DFT results

Crystal	Space group	System	Theory	Remark	Result
polar orthorhombic (Pca21) Hf0.5Zr0.5O2 with Sc on 6.25% of the cation sites, compensating vacancies on 1.56% of the O sites and uncompensated vacancies on 3.12% of the O sites	-	stress-free, one quasi-random Hf15Zr15Sc2O61 cell	HSE06	not checked against measurements	mean static permittivity (at fixed strain) 22.7; mean optical permittivity 4.83; static permittivity along the long axis a (at fixed strain) 19.6; static permittivity along b (at fixed strain) 23.7; static permittivity along the polar axis c (at fixed strain) 24.8
interstitial oxygen in amorphous indium gallium zinc oxide (In:Ga:Zn = 1:3:2)	-	at a site where it rests at charge 0 as a peroxide ion, with O bonded to Zn at 2.06 Å, In at 2.16 Å, Zn at 2.17 Å, and O bonded to Zn at 1.94 Å, Zn at 1.99 Å	HISS	a learned potential made the glass; not checked against measurements, and a related check on crystals missed; a single hole may be bound too weakly; one site in one model	effective correlation energy U -0.41 eV
N atom adsorbed on Mo(321) at a C precoverage of 9.0 nm⁻²	-	lateral cell area: 1.11 nm²	rev-vdW-DF2	the surface itself rearranges; the search may have missed a lower arrangement of the layer; may include a further rebuilding of the surface	net Bader charge on the adsorbate -1.05 e; work function change on adsorption 0.29 eV; highest harmonic wavenumber of the adsorbate 691 cm-1
CH3* + O* → CH2* + OH* on Ru(0001)	-	-	RPBE//rev-vdW-DF2	-	activation barrier from the separately adsorbed reactants 1.52 eV
gaseous CFI2	-	name: fluorodiiodomethyl radical	ωB97X-D3(BJ)	-	Hirshfeld charge on the C atom -0.05 e; Hirshfeld charge on the F atom -0.06 e; Hirshfeld charge on each I atom 0.05 e; Hirshfeld spin population on the C atom 0.62; Hirshfeld spin population on the F atom 0.11; Hirshfeld spin population on each I atom 0.14
OH⁻ attack in water that opens the Si(OH)2O(SiH2O) ring (a cluster mimicking strained SiO2) at the Si–O bond of Si(OH)2-O	-	3 extra explicit H2O, [etchant] = 1 M, associative pathway	ωB97M-V/SMD//B3LYP-D4	this method missed its lab check; in ωB97M-V/SMD it lies below a neighboring minimum, so is no barrier from that side	Gibbs energy of the first transition state relative to the separated reactants (Si-O forms, 25 °C) 4.5 kJ/mol; Gibbs energy of the third transition state relative to the separated reactants (2 H transfers, 25 °C) 5.0 kJ/mol
interstitial O2 molecule in a-GaZnO with Ga:Zn = 1:5	-	site adjoining a void, optimized at q = 0 to O2 of spin multiplicity 3, one O with no M–O bond, the other with a 2.38 Å bond to Zn, ε_F at the CBM, chemical potential set by O2 gas	HSE06 (relaxed in HSE06)	a learned potential made the glass; not checked against measurements, and a related check on crystals missed; without dispersion; one site in one model; includes a lasting rearrangement of the glass	formation energy (charge -2) -1.40 eV
ZnInGaO4	R3m	Ti on Ga's site, ordered model, charge +1, no free-carrier scattering, 1e20 defects/cm³, 300 K, relaxation-time approximation	PBEsol (partly with r2SCAN force constants) + T-matrix and Boltzmann transport	the same calculation in r2SCAN missed its lab check on dopants that give free carriers; the defect's scattering is probably a little low; the real, disordered material conducts heat much less well	phonon frequency (below which 50% of the heat is carried) 1.7 THz; phonon mean free path (below which 50% of the heat is carried) 180 nm
α-cristobalite SiO2(101) with 4.9 Si-H per nm²	-	band of the bend of SiH bonded to three O (mixed with the motion of the slab's own bonds; 16 modes per cell), A_cell = 1.6 nm²	r2SCAN+rVV10	such values missed their lab check in r2SCAN+rVV10	harmonic wavenumber of the band's lowest mode 847 cm-1; harmonic wavenumber of the band's highest mode 895 cm-1; harmonic wavenumber (as seen by a field normal to the surface) 884 cm-1; harmonic wavenumber (as seen by a field parallel to the surface) 857 cm-1
Si(100) 2×1 with both atoms of every dimer bearing one F	-	etch step (*Si)SiF3 + *Si-F → *Si + *Si + SiF4(g) (SiF4 leaving, with a neighbour's F; once the site has reacted with 2 F2), A = 1.18 nm² per surface cell	transition-state theory on HSE06-D3(BJ)//r2SCAN+rVV10	r2SCAN+rVV10 missed its lab check on barriers	log10 of the rate constant of crossing the barrier in s⁻¹ (25 °C) -11.1; log10 of the rate constant of crossing the barrier in s⁻¹ (250 °C) -0.5; log10 of the rate constant of crossing the barrier in s⁻¹ (600 °C) 5.1
wurtzite AlN	P63mc	interstitial B, charge +1, no free-carrier scattering, 1e20 defects/cm³, averaged over directions	r2SCAN + T-matrix and Boltzmann transport	this method missed its lab check on dopants that give free carriers; the defect's scattering is probably a little low	lattice thermal conductivity at 300 K (free paths limited by boundaries to 20 nm) 27.0 W/(m K); lattice thermal conductivity at 300 K (free paths limited by boundaries to 100 nm) 54.3 W/(m K); lattice thermal conductivity at 300 K (free paths limited by boundaries to 1000 nm) 94.9 W/(m K)
5-atom Au nucleus on a Cu(111) substrate	-	most stable structure located, not reacted with the substrate	r2SCAN+rVV10	this method missed its lab check; a larger cell may hold a lower, longer shape	binding energy per atom against isolated adatoms (positive if bound) 0.18 eV; energy to detach one atom as an isolated adatom 0.31 eV; energy per atom relative to the bulk metal 0.18 eV; binding energy per atom against free atoms (positive if bound) 3.64 eV; energy to split into adsorbed clusters of 3 and 2 atoms 0.41 eV
TiBr* → Ti* + Br* on Al-terminated Al3Ti(110)	-	-	r2SCAN+rVV10//rev-vdW-DF2	this method puts whole depositions too far uphill; the program warned about an electronic state	reaction energy (each species adsorbed separately) 0.97 eV
hexagonal La2O3	P-3m1	Ce on La's site	r2SCAN	the spin is unsure	unpaired electrons (charge +1) 0.0; unpaired electrons (charge 0) 1; unpaired electrons (charge -1) 2; local moment on the Ce atom (charge 0, in its PAW sphere) 0.94 μB
wurtzite GaN with 41.7% Sc on the cation sublattice	-	(0001) film with ε_xx = ε_yy = +3% in the film plane, one Ga28Sc20N48 SQS supercell, all dipoles reversed together via the layered hexagonal structure	r2SCAN	not checked against measurements	switching barrier 127.9 meV per formula unit; energy of the reversed state relative to the start, with the dopants left in place -1.2 meV per formula unit
cluster of 2 Cu atoms on the bare ZrN(100) surface	-	most stable structure located, not reacted with the substrate	RPBE	the same calculation in r2SCAN+rVV10 missed its lab check	binding energy per atom against isolated adatoms (positive if bound) 0.10 eV; energy to detach one atom as an isolated adatom 0.20 eV; energy per atom relative to the bulk metal 1.14 eV; binding energy per atom against free atoms (positive if bound) 1.90 eV
the reaction Al(CH3)3F* + TiF3* → Al(CH3)2F* + Ti(CH3)F3* on Al-terminated γ-TiAl(110)	-	-	harmonic transition-state theory on rev-vdW-DF2	this method missed its lab check on barriers	log10 of the backward rate constant in s⁻¹ (300 °C, per site at unit coverages) 0.6
transition state of the gas-phase reaction HF + Si(OSiH3)3 → H + SiF(OSiH3)3	-	doublet path; second reactant: a molecular model of an E′ centre, which is a threefold Si with an unpaired electron; surface modeled: silica	ωB97X-D3(BJ)	-	H-F distance (breaking bond) 1.31 Å; H-F Mayer bond order (breaking bond) 0.35; Si-F distance (forming bond) 2.15 Å; Si-F Mayer bond order (forming bond) 0.38
half-reaction [AuCl2(H2O)2]⁺(aq) + 2 e⁻ → [AuCl2]⁻(aq) + 2 H2O	-	-	ωB97M-V/SMD//B3LYP-D4 with no outer waters and a literature proton hydration energy	this method missed its lab check; the method's mean absolute error on like measurements is 0.49 V	standard reduction potential vs SHE 1.84 V
near-interface oxygen vacancy in a-SiO2/a-InGaZnO4	-	1.2 Å deep in the a-InGaZnO4 layer measured from interface 2, bonded to 3 In	HSE06	one site in one model; a metastable level; the glass itself may hold the carrier; this method missed its lab check	transition level above valence band of amorphous InGaZnO4 (+1/0) 1.78 eV; transition level below conduction band of amorphous InGaZnO4 (+1/0) 0.84 eV; transition level above valence band of amorphous SiO2 (+1/0) 2.94 eV; transition level below conduction band of amorphous SiO2 (+1/0) 4.53 eV
Si2CN4	Aea2	B on C's site, with the pure elements as reservoirs	r2SCAN with HSE06 band edges	not checked against measurements	formation energy with Fermi level in mid gap -0.79 eV; most stable charge with Fermi level in mid gap -1 e
organosilicate glass (SiCOH) in porous form (methyl:Si = 2:3, cell formula Si27C18O45H54)	-	reaction Si-CH3 + NH3 → Si-NH2 + CH4 of one molecule with one Si-CH3 bond, at one 1.84 Å bond picked for a low transition state and for a low product, with the attacked Si bonded to 3 O and 1 C, and the leaving C to 3 H and 1 Si at angles of 111°, 111° and 111° to the bond	r2SCAN on r2SCAN+rVV10 geometries	not checked against measurements; the glass is a bond-switching model	energy of the molecule beside the bond before it reacts (relative to the free gas and the empty glass) -0.23 eV
gas-phase reaction Cu(dmap)2 → Cu(CH3N(CH3)CH2CHO)(dmap) + CH3	-	dmap: 1-dimethylamino-2-propoxide	RPBE//PBE0-D3(BJ)	not checked against measurements; a species has a lower, rearranged form	reaction enthalpy at 298 K 212.2 kJ/mol
monolayer of SnSe isostructural with SnS	-	armchair strain: +4%, zigzag axis: fixed, ions relaxed, initial structure: polar	LDA	not checked against measurements	lattice constant along the armchair axis 4.365 Å; lattice constant along the zigzag axis 4.198 Å; thickness between its outer atomic planes 2.70 Å; polar displacement of the metals along the armchair axis 0.232 Å; in-plane 2D polarization 218 pC/m; effective charge of a metal atom over its polar displacement 5.4 e
gaseous Ga(MeCp)Me2⁻	-	doublet, anion of: dimethyl(methylcyclopentadienyl)gallium	ωB97X-D3(BJ)	-	lowest Hirshfeld spin population on one methyl ligand 0.09; highest Hirshfeld spin population on one methyl ligand 0.10
short-circuited Mo(110)/Hf0.5Zr0.5O2(001)/Mo(110) capacitor with a polar Pca2_1 film	-	8-cation-plane ordered alloy film, Mo (bcc) strained to match, abrupt contacts, down-polarized single-domain state, P vs. cubic fluorite, top contact with 1/2 added N per terminal cation	PBEsol on r2SCAN+rVV10 geometries	not checked against measurements; includes any change in the interface's reconstruction	energy change from the stoichiometric interface (relative to N2 at 0 K, uncorrected) -1.89 eV per N added
(Al,Y):ZrO2, tetragonal P42/nmc, 3.12% Al plus 3.12% Y cation-site substitution with compensating vacancies on 1.56% of O sites	-	relaxed lattice parameters and positions (zero stress), one Zr30AlYO63 SQS, no configurational averaging	PBEsol	not checked against measurements	shortest edge of the pseudocubic cell 5.070 Å; middle edge of the pseudocubic cell 5.072 Å; longest edge of the pseudocubic cell 5.168 Å
V_O in a-In-Zn-O (In:Zn = 1:5)	-	mean over O sites coordinated by 3 In and 1 Zn	r2SCAN	a learned potential made the glass; not checked against measurements	energy relative to the average O site (charge +2) 0.04 eV
pair of neutral O and Te atoms in vacuum	-	head-on approach along the lowest potential curve found, at the stated c.m. energy	scalar-relativistic CCSD(T)	not checked against measurements	distance of closest approach (at 1 eV) 1.451 Å; distance of closest approach (at 3 eV) 1.405 Å; distance of closest approach (at 10 eV) 1.300 Å; distance of closest approach (at 30 eV) 1.148 Å; distance of closest approach (at 100 eV) 0.927 Å; distance of closest approach (at 300 eV) 0.689 Å
4H-SiC	P63mc	O on C's site next to O on C's site, 4H polytype, charge +1, spin 1/2, on the hexagonal site of C and the hexagonal site of C, about C1 symmetry, nucleus: Si with 4 C at 1.87 to 1.88 Å, 3.01 Å from the atom with the most spin	DD-PBE0 on HSE06 geometries	this charge is never the stable one; the isotropic part lacks core polarization	isotropic ²⁹Si hyperfine coupling a -36.2 MHz; axial ²⁹Si hyperfine coupling b (A∥ = a + 2b) -3.53 MHz
the gas-phase ligand exchange TaF5 + SiH(CH3)3 → TaHF4 + SiF(CH3)3	-	-	r2SCAN-D4//ωB97X-D3(BJ)	not checked against measurements	reaction enthalpy at 298 K 24.0 kJ/mol
near-interface oxygen vacancy in a-Al2O3/a-SiO2	-	at a depth of 4.5 Å in amorphous SiO2 from interface 2, 2-fold coordinated by Si, E_F = E_VBM of a-Al2O3, relative to molecular O2	HISS	one site in one model; not checked against measurements	formation energy (charge +1) 2.36 eV; formation energy (charge 0) 6.00 eV